First-principles data

DFT-PBEsol predicts that GeH3Rb in P21/m, #11 has a bulk modulus of 12 GPa. DFT-PBEsol gives Hf3O8Si in Immm, #71 a bulk modulus of 233 GPa. DFT-PBEsol gives GeHfPd in Pnma, #62 a bulk modulus of 173 GPa. DFT-PBEsol gives K5LiSb2 in R-3m a bulk modulus of 14 GPa. MACE-MPA-0 (machine-learned potential) predicts that Ca2Cu9Sc in C2/m, #12 has a bulk modulus of 79 GPa. r2SCAN+D3(BJ) predicts that Br2ClY in C2/m, #12 has a bulk modulus of 11 GPa. DFT-PBEsol predicts that Ca2IrPtSn4 in Amm2, #38 has a bulk modulus of 78 GPa. DFT-PBEsol predicts that Nb2Ni3Al in P63/mmc has a bulk modulus of 206 GPa.